Simulation summary

1. EuGa4 (I4/mmm): DFT-r2SCAN crystal density 7.09 g/cc, energy above the convex hull of competing phases -41 meV per atom, atomization energy per atom 3.21 eV per atom, DOS(EF) 0.27 per eV per atom
2. orthorhombic Pt2PdMg8 (Immm, no. 71): DFT-r2SCAN crystal density 5.73 g/cc, energy above the convex hull of competing phases 34 meV per atom, atomization energy per atom 3.21 eV per atom, DOS(EF) 0.30 per eV per atom
3. L10 CoPt (P4/mmm): DFT-r2SCAN crystal density 15.79 g/cc, energy above the convex hull of competing phases 3 meV per atom, atomization energy per atom 5.34 eV per atom, DOS(EF) 0.70 per eV per atom [observed: CoPt (phase not stated): density = 15.7 g/cm³ (X-ray density)]
4. monoclinic RhLaGe (P21/c, no. 14): DFT-r2SCAN crystal density 7.95 g/cc, energy above the convex hull of competing phases -1 meV per atom, atomization energy per atom 5.40 eV per atom, DOS(EF) 0.27 per eV per atom
5. Ra3CaN2F2 (Cm): DFT-r2SCAN crystal density 7.26 g/cc, energy above the convex hull of competing phases 67 meV per atom, atomization energy per atom 4.06 eV per atom
6. GaAlAsP (Cc): DFT-r2SCAN crystal density 3.90 g/cc, energy above the convex hull of competing phases 19 meV per atom, atomization energy per atom 3.75 eV per atom
7. cubic Sn2K2O3: r²SCAN+rVV10 crystal density 4.26 g/cc, energy above the convex hull of competing phases -50 meV per atom, atomization energy per atom 4.11 eV per atom [observed: Sn2K2O3 (rhombohedral, R-3m): density = 3.98 g/cm³]
8. CrB-type YSi (Cmcm): DFT-r2SCAN crystal density 4.47 g/cc, energy above the convex hull of competing phases -77 meV per atom, atomization energy per atom 5.29 eV per atom, DOS(EF) 0.48 per eV per atom [observed: density = 4.53 g/cm³ (X-ray)]
9. tetragonal Cu3SbTe4 (I-42m, no. 121): r²SCAN+rVV10 crystal density 6.23 g/cc, energy above the convex hull of competing phases 28 meV per atom, atomization energy per atom 3.21 eV per atom, DOS(EF) 0.25 per eV per atom
10. orthorhombic SnZrO4 (Cmmm, no. 65): DFT-r2SCAN crystal density 6.06 g/cc, energy above the convex hull of competing phases 41 meV per atom, atomization energy per atom 6.15 eV per atom
11. YRhTe (F-43m): DFT-r2SCAN crystal density 7.72 g/cc, energy above the convex hull of competing phases -36 meV per atom, atomization energy per atom 5.19 eV per atom
12. rhombohedral ScRbSe2 (R-3m, no. 166): DFT-r2SCAN crystal density 4.34 g/cc, energy above the convex hull of competing phases -48 meV per atom, atomization energy per atom 4.31 eV per atom